According to ωB97M(2)//PBE0-D3(BJ), the gas-phase reaction SbI3 + HF → SbFI2 + HI (remark: not checked against measurements) has a reaction enthalpy at 298 K of 39.6 kJ/mol.

At the ωB97M(2)//PBE0-D3(BJ) level, the gas-phase reaction InH2(NiPr2) → InH + HNiPr2 (remark: not checked against measurements) shows a reaction enthalpy at 298 K of 20.4 kJ/mol.

According to r2SCAN+rVV10//PBE0-D3(BJ), the gas-phase reaction Ir(MeCp)(chd) → Ir(MeCp) + chd (chd: 1,3-cyclohexadiene) (remark: not checked against measurements) has a reaction enthalpy at 298 K of 457.6 kJ/mol.

At the PBE0-D3(BJ)//ωB97X-D3(BJ) (ωB97X-V for some structures) level, the gas-phase reaction RuO4 + SiH3NHSiH3 → RuO3(N(SiH3)2)(OH) (second reactant: a molecular model of an imide bridge; surface modeled: silicon nitride) (remark: not checked against measurements; a species has a lower, rearranged form) shows a reaction enthalpy at 298 K of 100.3 kJ/mol.

According to PBE0-D3(BJ)//ωB97X-D3(BJ), the gas-phase oxidative addition MoCp2 + H2O → MoHCp2(OH) (remark: the same calculation in ωB97M-V missed its lab check on transition metals' reaction enthalpies) has a reaction enthalpy at 298 K of -67.3 kJ/mol.

According to ωB97M(2)//PBE0-D3(BJ), the gas-phase reaction Al(Me-amd)(C2H5)2 → Al(Me-amd)(C2H5) + C2H5 (Me-amd: N,N'-dimethylacetamidinate) (remark: not checked against measurements) has a reaction enthalpy at 298 K of 339.0 kJ/mol.

At the PBE0-D3(BJ)//ωB97X-D3(BJ) level, the gas-phase ligand exchange Co(CH2CHCH2)(CO)3 + Si2H6 → CoH(CO)3 + CH2CHCH2SiH2SiH3 (remark: not checked against measurements) shows a reaction enthalpy at 298 K of 66.7 kJ/mol.

According to r2SCAN-D4//PBE0-D3(BJ), the gas-phase reaction TeH(NHtBu) → TeH(NH2) + Me2C=CH2 (remark: not checked against measurements) has a reaction enthalpy at 298 K of 70.1 kJ/mol.

At the rev-vdW-DF2//PBE0-D3(BJ) level, the gas-phase reaction Al(N(CH3)2)2Cp → Al(CH3NCH2)Cp + HN(CH3)2 (remark: not checked against measurements) shows a reaction enthalpy at 298 K of 231.6 kJ/mol.

At the ωB97M-V//PBE0-D3(BJ) level, the gas-phase reaction BMe2(NHMe) → BHMe2 + HN=CH2 (remark: not checked against measurements) shows a reaction enthalpy at 298 K of 245.2 kJ/mol, a Gibbs energy of reaction at 298 K and 1 bar of 195 kJ/mol, a Gibbs energy of reaction at 500 K and 1 bar of 160 kJ/mol and a Gibbs energy of reaction at 700 K and 1 bar of 126 kJ/mol.

According to r2SCAN-D4//PBE0-D3(BJ), the gas-phase reaction SiEt(OMe)3 → SiH(OMe)3 + C2H4 (remark: not checked against measurements) has a reaction enthalpy at 298 K of 142.7 kJ/mol.

At the CCSD(T)//PBE0-D3(BJ) level, the gas-phase reaction ZnH(NEt2) → Zn + HNEt2 (remark: not checked against measurements) shows a reaction enthalpy at 298 K of 20.5 kJ/mol.